We ran r2SCAN+U on Fe5(PO4)4 (No. 2) and found that its largest local moment is 4.01 Bohr magnetons, its magnetic polarization J is 0.00 T and its E(lowest non-FM order) − E(FM) is -8 meV per magnetic atom.
We ran DFT (r2SCAN) on Sm5Ir2Tl (I4/mcm) (remark: 4f moments left out) and found that its largest local moment is 0.04 Bohr magnetons, its magnetic polarization J is 0.04 T and its spin polarization ratio at the Fermi energy (absolute value) is 7 %.